Calculated properties

CrB-type scandium monosilicide, r2SCAN-relaxed structure, c < a < b by HSE06 hybrid DFT → product ρλ of resistivity and mean free path (constant mean free path, along a) 39.0 ×10⁻¹⁶ Ω m², product ρλ of resistivity and mean free path (constant mean free path, along b) 29.5 ×10⁻¹⁶ Ω m², product ρλ of resistivity and mean free path (constant mean free path, along c) 7.01 ×10⁻¹⁶ Ω m², product ρλ of resistivity and mean free path (constant mean free path, from the conductivity's mean over directions) 14.8 ×10⁻¹⁶ Ω m²
initially bare GaN(10-10), after adsorbing 6.1 HCl per nm², removal of one surface atom as GaCl3(g), 0.99 nm² cell by HSE06//r2SCAN+rVV10 (remark: not checked against measurements; an upper bound) → removal energy (at the easiest site found, with any ligands taken from the surface) 5.20 eV
In-Ga-Zn oxide (amorphous, 2:1:3 metal atomic ratio), Zn atom (bonded to 4 O; 3.58 Å from the defect) at an O vacancy holding one H (charge -1; as H on metal; the missing O was bonded to 1 In and 2 Zn; nearest metals Zn at 1.9 Å, Zn at 2.2 Å, In at 2.4 Å, In at 2.8 Å and Zn at 3.1 Å) by HSE06 on r2SCAN geometries (remark: such values missed their lab check; a learned potential made the glass; it may ionize in a larger cell; metals trap two of the electrons, and in HSE06 such forms are almost never as stable as charge +1) → quadrupole coupling C_Q of ⁶⁷Zn -25.7 MHz
h-BN in P63/mmc, interstitial Fe by r2SCAN+rVV10 → distance from the Fe atom to its nearest neighbour, N (charge +1) 2.28 Å, distance from the Fe atom to its nearest neighbour, B (charge 0) 2.25 Å